Compound & Symmetry & Theory & Remark & Result \\
\hline
trigonal HgZnCoF$_{6}$ & P$\bar{3}$1c, #163 & HSE06 & - & calculated smallest direct gap 2.49 eV; calculated energy gap including spin-orbit interaction 2.49 eV \\
double perovskite Sr$_{2}$LaBiO$_{6}$ & - & HSE06 & - & calculated smallest direct gap 3.87 eV; calculated energy gap including spin-orbit interaction 3.49 eV; calculated spin-orbit-corrected direct band-gap energy 3.91 eV \\
tetragonal Ba$_{2}$ZrTiN$_{4}$ & P4mm, #99 & HSE06 & - & calculated smallest direct gap 1.92 eV; calculated energy gap including spin-orbit interaction 1.87 eV \\
cubic LiHoAuAl & F$\bar{4}$3m, #216 & HSE06 & 4f levels left out & calculated smallest direct gap 1.46 eV; calculated energy gap including spin-orbit interaction 0.46 eV; calculated spin-orbit-corrected direct band-gap energy 1.40 eV \\
Sb6O5F8 & P1 & HSE06 & - & calculated smallest direct gap 4.39 eV; calculated energy gap including spin-orbit interaction 4.29 eV; calculated spin-orbit-corrected direct band-gap energy 4.37 eV \\
Cs2PbCrCl6 & I4/m & HSE06 & - & calculated smallest direct gap 2.62 eV; calculated energy gap including spin-orbit interaction 2.50 eV \\
AgInSiSe4 & I-4 & HSE06 & - & calculated smallest direct gap 2.26 eV; calculated energy gap including spin-orbit interaction 2.25 eV \\
rhombohedral yttrium oxychloride & - & HSE06 & - & calculated smallest direct gap 6.29 eV; calculated energy gap including spin-orbit interaction 5.79 eV \\
monoclinic Li$_{2}$SrGeO$_{2}$S$_{2}$ & C2, #5 & r2SCAN & - & calculated smallest direct gap 4.11 eV \\
monoclinic Tm$_{4}$N$_{2}$S$_{3}$ & C2/m, #12 & r2SCAN & 4f levels left out & calculated smallest direct gap 1.84 eV \\
cubic CaCu$_{3}$Ga$_{2}$Ru$_{2}$O$_{12}$ & Pn$\bar{3}$, #201 & HSE06 & - & calculated smallest direct gap 1.83 eV \\
tetragonal AlCrIrO$_{6}$ & P4$_{2}$nm, #102 & HSE06 & - & calculated smallest direct gap 0.80 eV \\